formula	space group	case	theory	remark	result
monoclinic hafnium dioxide	-	interstitial Ta, charge 0, spin 1/2, about C1 symmetry, nucleus: O with 4 Hf at 2.13 to 2.31 Å and 1 Ta at 2.19 Å, 2.19 Å from the atom with the most spin	r2SCAN on HSE06 geometries	in a test radical the isotropic part was over 25% off the all-electron value	¹⁷O Fermi contact term -20.0 MHz; axial component of the ¹⁷O hyperfine tensor, (A∥ − A_iso)/2 -1.42 MHz
α-quartz SiO2	P3221	Mg on Si's site next to a vacancy of O, charge -1, spin 1/2, about C1 symmetry, nucleus: O with 2 Si at 1.62 Å, 1.62 Å from the atom with the most spin	PBEsol on HSE06 geometries	-	¹⁷O Fermi contact term -82.8 MHz; axial component of the ¹⁷O hyperfine tensor, (A∥ − A_iso)/2 -6.67 MHz; e²qQ/h for ¹⁷O -5.35 MHz; net spin within the atom's Voronoi cell 0.051 electrons
alpha-aluminium oxide	-	Mg replacing Al complexed with a missing O atom, charge 0, spin 1/2, about C1 symmetry, nucleus: O with 4 Al at 1.85 to 2.00 Å, 1.96 Å from the atom with the most spin	r2SCAN on HSE06 geometries	in a test radical the isotropic part was over 25% off the all-electron value	¹⁷O Fermi contact term -38.6 MHz; axial component of the ¹⁷O hyperfine tensor, (A∥ − A_iso)/2 -6.03 MHz